crystal & space group & method & mean distance from the Se site to its first shell of neighbours [Å] \\
\hline
zinc tungsten selenide (ZnWSe$_4$) & #15 & rVV10 & 2.544 \\
sodium selenide (Na$_2$Se$_5$) & #12 & DFT (r2SCAN) & 2.901 \\
ScGe$_2$SbSe$_5$ & #8 & hybrid DFT (HSE06) & 2.848 \\
CsHSe$_3$ & #4 & DFT (r2SCAN) & 2.163 \\